Calculated properties

We ran PET-MAD-S 1.6 (machine-learned potential) on Mg2Ag4SnGeSe8 in C2 and found that its G_VRH is 11.98 GPa, its VRH Young's modulus is 33.07 GPa, its maximum zone-centre phonon frequency ω_max of the modelled cell is 292.2 cm-1, its Poisson's ratio from the Hill-averaged bulk and shear moduli is 0.380, its speed of sound (longitudinal, polycrystalline) is 3.493 km/s and its transverse wave speed c_T in a polycrystalline solid is 1.535 km/s.
We ran r2SCAN on Se replacing Ni (site 2 of 3) in Ni₅Ba₆O₁₅ in R32 (substituted fraction x = 1/5) and found that its lattice parameter a is 9.990 angstrom, its unit-cell edge length c is 12.96 angstrom, its doped-site bond distance d_avg, averaged over the 6 nearest neighbours is 1.824 angstrom and its relative change in mean atomic volume is 3.073 %.
We ran HSE06 on Zn₂Pt₇ in P3̄1m and found that its DOS within ~0.4 eV of E_F is 0.553 states/eV per atom, its G_VRH is 73.81 GPa, its VRH Young's modulus is 200.7 GPa, its C11 is 360.7 GPa, its C12 is 171.6 GPa and its C13 is 181.1 GPa.
When a (110) surface slab of InZnSr₄ (approximately 8 Å thick) is calculated with PBEsol, the DOS within ~0.2 eV of E_F is 0.875 states/eV per atom.
When a 2D sheet of Ga₂In₂S₃Se in Cm (number of layers: 1) is calculated with rev-vdW-DF2, the computed smallest direct gap is 1.948 eV.
We ran MACE-MPA-0 (machine-learned potential) on AlPt₇Ge₂ in I4/mmm and found that its heat of formation is -0.53 eV per atom.
When Li substituting for Ge in thortveitite-type Sc2Ge2O7 in C2/m (25% Li) is calculated with r2SCAN0, the computed HOMO-LUMO energy gap ΔE_HL is 3.124 eV, the net spin magnetization integrated over the cell is 3 μB and the largest local magnetic moment (spin contribution) is 0.720 μB.
When NiTa₂Ge(010) surface in P2₁/m (5.4 Å thick film) is calculated with HSE06, the computed smallest direct gap is 0.372 eV.